First-principles data

The shifted (110) APB in cubic beryllium telluride (F4̄3m, cubic) (with an in-plane translation away from the ideal structure) was studied in PBEsol on r2SCAN geometries (remark: not checked against measurements), where its fault energy per unit area equals 565 mJ/m².
Within transition-state theory on r2SCAN+rVV10, Mo(CO)6 adsorbed on a full inhibitor layer of butylphosphonic acid (bound by BuPO3H2 → PC4H10O3* + ½ H2; 5.9 per nm²), less one molecule per cell, on bare (110) face of molybdenum (at a gas pressure of 10 Pa, in a 1.54 nm² simulation cell) (remark: not checked against measurements; the reference layer relaxed to a lower form; with estimated vibrations) is found to have a log10 θ_mol,eq (fractional, non-reactive) at 250 °C of -9.1.
An In atom (bonded to 5 O at 2.07 to 2.20 Å) (the lower in coupling of 2 such) in amorphous In-Ga-Zn-O (In:Ga:Zn = 2:1:3) (non-defective cell, melt-quench realization 2) was studied in LAK on r2SCAN geometries (remark: such values missed their lab check, which had only other elements; a learned potential made the glass), where its nuclear quadrupole interaction constant C_Q(¹¹⁵In) equals -82 MHz.
Within rev-vdW-DF2, Mn in place of one Ru atom in the top plane of the Ru(0001) surface (remark: this method missed its lab check on pure metals) is found to have a substitution energy relative to an isolated Mn atom and bulk Ru of -4.08 eV and a ΔE_seg (this site minus the equivalent site at 4.2 Å depth) of -0.22 eV.